compound, symmetry, case, functional, remark, result, expt.
Ac2SeTeCl2, P-3m1, -, SevenNet-l3i5 (machine-learned potential), -, second-order elastic constant C11 69.96 GPa; second-order elastic constant C12 80.33 GPa; second-order elastic constant C13 27.57 GPa; second-order elastic constant C33 43.69 GPa; second-order elastic constant C44 17.00 GPa, -
ferroelectric TaLiO3, R3c, -, DFT (PBEsol), -, "frequency of the lowest Γ-point optical mode (negative values denote imaginary frequencies) 140.4 cm⁻¹; relative permittivity εr (electronic contribution, averaged over directions) 5.188; polarization-averaged long-wavelength refractive index 2.278; Δn (ne − no) 0.032", "electronic permittivity 4.5 (single crystal, in the basal plane, 300 K, infrared reflectivity fit), refractive index 2.1834 (single crystal, at 600 nm), size of the birefringence 0.002 (at 632.8 nm)"
Ni3CoSi4, R3, biaxially strained by +3% in the (11-20) plane, HSE06 hybrid DFT, -, computed band gap 0.0 eV, -
CuCa2O2Cl2, I4/mmm, -, r2SCAN meta-GGA, -, mean density of states in a window of roughly ±0.2 eV centred on EF 0.120 states/eV per atom, -
CuSr2SeO6, I4/m, -, DFT (PBEsol), -, maximum site-projected spin moment 0.551 μ_B, -
CoHfYGe2, I-4m2, -, MGGAC, -, mean density of states in a window of roughly ±0.2 eV centred on EF 0.607 states/eV per atom; spin polarization ratio near the Fermi energy -17.10 %; maximum site-projected spin moment 1.720 μ_B, -
Al3Pd4Hf, R-3m, -, MS-B86bl, doubtful: it includes the strain energy of another functional's geometry, E_f -0.9 eV/atom, -
Sn5CdFe, Ama2, -, DFT (PBEsol), -, E_f 0.0 eV/atom, -
AlRhU, P-62m, +2.25% [0001] uniaxial strain, HISS, -, mean density of states in a window of roughly ±0.2 eV centred on EF 0.435 states/eV per atom; spin polarization ratio near the Fermi energy 5.35 %; maximum site-projected spin moment 1.975 μ_B, "unstrained AlRhU (ZrNiAl type, P-62m): ordered moment 0.94 μB (for U, polarized neutron diffraction)"
NiRbO6I, P312, -, DFT (PBEsol), -, strong-absorption onset (α = 10 μm⁻¹) 1.531 eV; index of refraction n for 589 nm light 2.521; extinction coefficient k at 193 nm 0.145, -
C12H10Cl2ZnN2O4, P-1, lattice parameters set to C12H10Cl2HgN2O4 values, r2SCAN meta-GGA, doubtful, orientationally averaged effective hole mass (harmonic average) 3.785 m0, -
Heusler Co2FeGe, -, "biaxially strained by -3% in the (110) plane, cell otherwise fixed", SevenNet-l3i5 (machine-learned potential), -, elastic strain energy 29.75 meV atom⁻¹; average in-plane stress (tensile positive) -14.56 GPa, -